Computed values

At the r²SCAN level, Sc substituting for Cu at the Σ5 (210)[001] symmetric tilt grain boundary in fcc Cu (one Sc atom per 0.14 nm² of boundary, pulled along its normal at 0 K with the lateral lattice held, 30-site bicrystal 3.6 Å across at its narrowest with boundaries 12 Å apart, strain counted from the clean bicrystal's length, tension positive) (remark: a rearranged structure's, as it has already given way in part) shows a σnn(ε = 24%) of 12.5 GPa and a σnn(ε = 27%) of 11.1 GPa. According to RPBE on rescaled r2SCAN geometries, cleavage on the (11-20) plane of Pd2Al3 in P-3m1 (D513 structure, cut between atomic planes 2.11 Å apart, with Pd and Al outermost on both sides) (remark: not checked against measurements) has a relaxed work of separation W_sep in the 1×1 surface cell (both surfaces combined) of 2.40 J/m^2, an unrelaxed work of separation (both surfaces combined) of 2.47 J/m^2 and an ideal cleavage strength (rigid separation, estimated at the opening where the r2SCAN stress peaks) of 17.2 GPa.